DFT results

Formula & Symmetry & System & Theory & Adsorption energy of S in the RPA [eV] \\
\hline
CeRh$_{3}$(111) surface & Pm$\bar{3}$m & sites: 1 & RPA, on RPBE's structures & -3.00 \\